Calculations on PoSe2 (space group R-3m) with M06-2X yield a theoretical E_gap of 3.02 eV.
With DD-RSH-CAM, we obtain for CoCl3 (space group R-3) a theoretical E_gap of 4.39 eV.